DFT results

Q: What does PBEsol give for a (001) slab of monoclinic NiWO4 (thickness t = 7.3 Å) (remark: not the ground state)?
A: The conduction band minimum below the vacuum level is 5.97 eV.

Task: estimate the LDA result for C1 Ge5 Sn2 in Pm.
Answer: theoretical band-gap energy 0.00 eV

Q: What does SevenNet-0 (machine-learned potential) give for Al1 Cu4 in R-3m?
A: The average volume per atom is 12.4 Å³/atom.

Task: estimate the PBE result for a (110) slab of cubic Na3Bi (thickness t = 10.7 Å).
Answer: workfunction 3.32 eV

Q: What does PBEsol give for a substitutional phosphorus impurity at the arsenic site (site 2 of 4) in Al5 As6 Ga1 in Pmm2 (1/12 substitution)?
A: The length of lattice vector a is 4.003 Å, the unit-cell parameter b is 12.02 Å, the lattice parameter c is 5.654 Å, the average distance from the dopant site to its 4 nearest neighbors is 2.387 Å and the relative change in volume per atom is -0.976 %.

Q: What does LDA give for 3R-MoS2?
A: The conduction-band effective mass is 0.61 m₀.
In the lab, MoS2 (P63/mmc) shows an electron mass of 0.85 m_e (approximate, electron-doped surface layer, density of order 1e13 cm-2, ARPES).

Task: estimate the PBE+D3(BJ) result for a sheet of BiSbSeTe2 in C2/m (2 layers).
Answer: cleaving energy 0.44 J m-2

Task: estimate the rev-vdW-DF2 result for a (110) slab of Al4 Ni3 in C2/m (thickness t = 7.2 Å).
Answer: density of states within about 0.2 eV of the Fermi energy 0.483 states/eV per atom

Q: What does rev-vdW-DF2 give for a neutral missing niobium atom (next to 6 N) in C1 N2 Nb3 in P-6m2 (supercell size: 24 atoms, reference: pure elements) (remark: doubtful: it includes the strain energy of another functional's geometry)?
A: The formation enthalpy is 4.27 eV.

Task: estimate the PBEsol result for the (100) surface of Zn5S4Te in I-4m2 (7.9 Å film).
Answer: theoretical band-gap energy 1.33 eV

Task: estimate the SCAN result for a substitutional oxygen impurity at the nitrogen site (next to 4 Al) in ordered Ga0.5Al0.5N in P3m1 (with 25% oxygen) (remark: doubtful: the moment doesn't fit the electron count, so bands are partly filled on this k-mesh).
Answer: M_tot per cell 0.782 μB and largest local magnetic moment (spin contribution) 0.116 μB

Q: What does r²SCAN give for a (110) slab of zircon (ZrSiO4) (thickness t = 9.4 Å)?
A: The theoretical band-gap energy is 4.72 eV.
Experimentally, bulk ZrSiO4 (body-centred tetragonal, I41/amd) has a band gap of 6.5 eV (approximate).

Task: estimate the PBEsol result for O4 Rh1 Ta1 in I4_1md.
Answer: E_form -2.04 eV per atom

Q: What does PBE give for neutral antisite gold on the lead sublattice in Au1 Mg1 Pb1 Y1 in I-4m2 (32-atom simulation cell, -1% equibiaxial strain parallel to (001))?
A: The mean radial shift ⟨Δr⟩ of the defect's first neighbours (negative if inward) is -0.148 Å and the maximum host-atom displacement Δr_max is 0.162 Å.

Q: What does SevenNet-l3i5+D3(BJ) (machine-learned potential) give for a neutral As vacancy in Al2AsSb in R3m (28-atom cell, from the pure elements)?
A: The formation enthalpy is 2.85 eV.

Q: What does LDA give for Ba2 Co1 Cu1 O6 in P-3m1?
A: The net magnetization is 0.02 μ_B/atom.